compound  space group  system  functional  nearest-neighbour C–P distance, charge state +2 [angstrom]  nearest-neighbour C–P distance, charge state +1 [angstrom]  nearest-neighbour C–P distance, charge state 0 [angstrom]  nearest-neighbour C–P distance, charge state -1 [angstrom]  nearest-neighbour C–P distance, charge state -2 [angstrom]
GaAl₃P₄  P4̄3m  Cᵢ defect, an ordered alloy  HSE  1.62  1.65  1.70  1.77  1.85